DFT results

r²SCAN+rVV10 predicts that an individual CO molecule on an unsupported graphene monolayer containing a single-ring six-vacancy cluster with 6 O_C substitutions on its rim (remark: r2SCAN+rVV10 missed its lab check on the few such cases measured) has a saddle-point energy for passage through the sheet, referenced to the gas phase of 0.017 eV, an E(physisorbed system) − E(clean surface) − E(free adsorbate) of -0.146 eV and an Ea for membrane permeation (from the physisorbed state) of 0.163 eV.